When orthorhombic B1 H5 Li1 N1 in Pbca is calculated with r2SCAN+rVV10, the main component V$_{zz}$ of the EFG tensor at Li is -0.23 ×10²¹ V/m², the Li-site field-gradient asymmetry parameter is 0.30, the absolute value of the nuclear quadrupole coupling constant of lithium is 0.221 MHz, the highest ν$_{NQR}$(Li) is 0.112 MHz, the main component V$_{zz}$ of the EFG tensor at B is 0.25 ×10²¹ V/m² and the B-site field-gradient asymmetry parameter is 0.85. We ran r²SCAN on Ag15InGa4 in P4/mmm and found that its E$_{form}$ is 0.01 eV per atom. We ran r²SCAN on tetragonal C1 Mg1 Ti1 Zr2 in P4/mmm and found that its main component V$_{zz}$ of the EFG tensor at Mg is -0.28 ×10²¹ V/m², its Mg-site field-gradient asymmetry parameter is 0.00, its absolute value of the nuclear quadrupole coupling constant of magnesium is 1.34 MHz, its highest ν$_{NQR}$(Mg) is 0.402 MHz, its main component V$_{zz}$ of the EFG tensor at Zr is -20.5 ×10²¹ V/m² and its Zr-site field-gradient asymmetry parameter is 0.03. We ran r2SCAN+U on orthorhombic In1 Mg1 Mo1 O4 in Imma and found that its energy separation to the next valence band of the same spin is 0.00 eV. When Zr2CoAs in P21/m is calculated with r²SCAN (remark: metallic, and in good metals electrons carry most of the heat), the bulk/shear modulus ratio is 1.71, the longitudinal sound velocity is 5.75 km/s, the speed of sound (transverse waves) is 3.30 km/s, the average elastic wave velocity v$_m$ is 3.66 km/s, the Debye temperature θ$_D$ is 418 K and the minimum lattice thermal conductivity is 1.0 W/(m K). We ran r²SCAN on tetragonal Nb14 Sn1 Ti1 in P4/mmm and found that its number of 3d electrons per titanium atom in filled states is 2.7, its occupied Ti 3d band centre relative to E$_F$ is -1.22 eV, its number of 4d electrons per niobium atom in filled states is 4.3, its occupied Nb 4d band centre relative to E$_F$ is -1.72 eV, its number of 5s electrons per tin atom in filled states is 1.2 and its occupied Sn 5s band centre relative to E$_F$ is -8.52 eV. We ran r²SCAN on orthorhombic Ga8 Rh3 Tm3 in Immm and found that its interband imaginary permittivity ε″ at 0.5 eV is 58, its interband imaginary permittivity ε″ at 0.75 eV is 43, its interband imaginary permittivity ε″ at 1 eV is 36, its interband imaginary permittivity ε″ at 1.25 eV is 26, its interband imaginary permittivity ε″ at 1.5 eV is 21 and its interband imaginary permittivity ε″ at 2 eV is 22. We ran HSE06 on orthorhombic Ba6 Bi1 Se4 in Cmcm and found that its calculated E$_g$ is 0.07 eV. When tetragonal La4 Rh1 in I4$_1$/amd is calculated with r²SCAN, the ⟨V$_{Bader}$⟩(La) is 35.8 Å^3 and the ⟨V$_{Bader}$⟩(Rh) is 31.5 Å^3. We ran r²SCAN on BaScPt2Al in I-4m2 and found that its absolute value of the nuclear quadrupole coupling constant of scandium is 17.6 MHz, its highest ν$_{NQR}$(Sc) is 3.77 MHz and its main component V$_{zz}$ of the EFG tensor at Al is 0.00 ×10²¹ V/m². When trigonal Cl6 Ge1 Tl1 V1 in P312 is calculated with r2SCAN+U+rVV10, the minimum vanadium–chlorine bond distance d$_{min}$ is 2.40 angstrom, the minimum germanium–chlorine bond distance d$_{min}$ is 2.63 angstrom and the minimum thallium–chlorine bond distance d$_{min}$ is 3.13 angstrom. When orthorhombic La3 Sb1 Se6 in Cmc2$_1$ is calculated with r2SCAN+rVV10, the main component V$_{zz}$ of the EFG tensor at Sb is -6.23 ×10²¹ V/m², the Sb-site field-gradient asymmetry parameter is 0.46, the absolute value of the nuclear quadrupole coupling constant of antimony is 81.8 MHz and the highest ν$_{NQR}$(Sb) is 23.6 MHz. We ran r²SCAN on monoclinic Ag1 Mg3 Sr1 in P2$_1$/m (remark: elastically unstable) and found that its elastic stiffness C11 is 57.4 GPa, its elastic stiffness C12 is 17.8 GPa, its elastic stiffness C13 is 25.9 GPa, its elastic stiffness C22 is 53.0 GPa, its elastic stiffness C23 is 25.1 GPa and its elastic stiffness C33 is 64.7 GPa. We ran r²SCAN on orthorhombic Ba1 C2 Ni1 in Amm2 and found that its absolute value of the nuclear quadrupole coupling constant of nickel is 48.2 MHz, its highest ν$_{NQR}$(Ni) is 24.2 MHz, its main component V$_{zz}$ of the EFG tensor at C is -4.58 ×10²¹ V/m² and its C-site field-gradient asymmetry parameter is 0.60. When tetragonal Gd1 Tl1 in P4/mmm is calculated with r²SCAN, the position of the reflectivity dip is 690 nm and the reflectance at the dip is 51 %. We ran r²SCAN on monoclinic Cd3 K1 Li1 O4 in Cm and found that its minimum lithium–oxygen bond distance d$_{min}$ is 1.96 angstrom, its minimum cadmium–oxygen bond distance d$_{min}$ is 2.14 angstrom and its minimum potassium–oxygen bond distance d$_{min}$ is 2.78 angstrom.